[DFT-LDA] (110)-oriented rocksalt cesium chloride surface (Fm3̄m, cubic), 4.9-Å-thick slab: VBM depth below vacuum = 5.9 eV [measured: CsCl (Pm-3m): ionisation energy 7.71 eV (photoelectric threshold)]
[GGA-PBEsol] Pb2SeTe (R-3m), (11-20) surface, 4.4 Å film: VBM depth below vacuum = 4.8 eV
[GGA-PBEsol] (110)-oriented Y₂ScInN₄ surface (P4mm, tetragonal), 9.5-Å-thick slab: VBM depth below vacuum = 3.5 eV
[GGA-PBE] 1T-platinum diselenide, 2D slab, 1L: VBM depth below vacuum = 5.6 eV
[DFT-LDA] (100)-oriented In₂GaP₃ surface (Imm2, orthorhombic), 6.0-Å-thick slab: VBM depth below vacuum = 5.4 eV
[r2SCAN meta-GGA] (010)-oriented marcasite-type ruthenium diarsenide surface, 6.2-Å-thick slab: VBM depth below vacuum = 5.1 eV
[GGA-PBE] wurtzite GaSb (P63mc), (11-20) surface, 8.8 Å film: VBM depth below vacuum = 4.8 eV [measured: GaSb (F-43m): ionisation energy 4.8 eV (photoemission threshold)]
[GGA-PBE] YNbO₄ (yttrium niobate) (P2/c, monoclinic), (001) slab, 7.9-Å-thick slab: VBM depth below vacuum = 7.2 eV